SF6/AlN(10-10), clean surface (molecular adsorption, coverage 1.08 nm⁻²) was studied in r2SCAN+rVV10 (remark: at best metastable, as a reacted form is lower in r2SCAN+rVV10), where its shortest bond from adsorbate F to surface Al equals 2.13 Å and its largest change in S-F bond length on adsorption equals 0.076 Å. atomic F/NiAl(110), clean surface (adsorbate density 1.08 nm^-2) was studied in vdW-DF2, where its shortest bond from adsorbate F to surface Al equals 1.70 Å.